When tetragonal CsRb2HfF7 (space group P4/mbm) is calculated with DFT-r2SCAN, the density is 4.77 g/cm³, the energy above competing phases is 14 meV/atom and the cohesive energy is 4.88 eV/atom. We ran DFT-r2SCAN on orthorhombic Ti2NbPt (space group Ama2) and found that its density is 9.75 g/cm³, its energy above competing phases is -38 meV/atom, its cohesive energy is 6.02 eV/atom and its states at Fermi level is 0.59 per eV per atom. When Mo2O5 (space group C2/c) is calculated with r2SCAN+U, the density is 5.58 g/cm³, the energy above competing phases is 60 meV/atom and the states at Fermi level is 0.18 per eV per atom. When orthorhombic SrMnO2 (space group Cmc21) is calculated with r2SCAN+U, the density is 5.02 g/cm³ and the energy above competing phases is 17 meV/atom. We ran DFT-PBE on monoclinic Na3CuF6 (space group P21/c) and found that its density is 3.19 g/cm³, its energy above competing phases is -29 meV/atom and its cohesive energy is 3.63 eV/atom. We ran DFT-r2SCAN on rhombohedral UHfTa2C4 (space group R-3m) and found that its density is 13.94 g/cm³, its energy above competing phases is -3 meV/atom, its cohesive energy is 8.04 eV/atom and its states at Fermi level is 0.42 per eV per atom. We ran r2SCAN+U on monoclinic LiMn2(PO4)2 (space group C2) and found that its density is 3.03 g/cm³ and its energy above competing phases is 91 meV/atom. We ran DFT-r2SCAN on VBeSi (space group Pnma) and found that its density is 4.45 g/cm³, its cohesive energy is 4.74 eV/atom and its states at Fermi level is 0.51 per eV per atom.